Calculated properties

With RPBE//rev-vdW-DF2, we obtain for the reaction Ru(PhEt)(chd)* + O* → Ru(PhEt)* + cyclo[CH(O)CH2CH2CHCHCH]* on Ru(10-15) (PhEt: ethylbenzene, chd: 1,3-cyclohexadiene) (remark: a bond is so stretched that an adsorbate may be little more than its pieces; an adsorbate's ring lies on the surface, and has nearly left its metal; the saddle is only one stage's, and another may be higher; the barrier may be too low, as DFT didn't follow the whole path; the barrier may be far too high, as the path may not begin at the reactant's lowest pose; the path may not begin at the reactant's pose; DFT didn't follow the whole path; the saddle is mainly another motion than the bond's breaking) an activation barrier from the separately adsorbed reactants of 2.94 eV.